DFT results

OH-terminated amorphous HfO2 (6.7 OH nm⁻²), reaction O-[C3H9Si]* + ZnEt2 → O-ZnEt* + [C3H9Si]Et (ZnEt2 = diethylzinc) at a full inhibitor layer of (dimethylamino)trimethylsilane (bound by SiMe3(NMe2) + H* → SiC3H9* + C2H7N; 2.5 per nm²), less one molecule per cell,, 1.19 nm² cell
functional: optB88-vdW//r²SCAN+rVV10
remark: not checked against measurements; one patch of a glass that a learned potential made
transition-state energy relative to the separated reactants: 1.22 eV
Ea from the adsorbed state: 2.20 eV
ΔE_rxn (separated reactants → adsorbed products): -0.32 eV
reaction energy from the separated reactants to the separated products: 0.18 eV

bare TiN(100), reaction Ru(EtCp)2 → C14H17Ru* + H* (by C-H scission, on the surface's metal atoms; Ru(EtCp)2 = bis(ethylcyclopentadienyl)ruthenium) at a full inhibitor layer of diethyl disulfide (bound by Et2S2 → 2 C2H5S*; 2.8 per nm²), 1.78 nm² cell, gas at 10 Pa
functional: transition-state theory on optB88-vdW//r²SCAN+rVV10
remark: not checked against measurements; from a constrained structure, not a true saddle; its electronic state is in doubt; with estimated vibrations
Arrhenius activation energy referenced to the adsorbed state at 250 °C: 2.75 eV
log10 of the first-order rate constant for reaction of the adsorbed species, in s⁻¹, at 250 °C: -13.0
log10 γ (γ = reaction probability per collision) at 250 °C: -24.3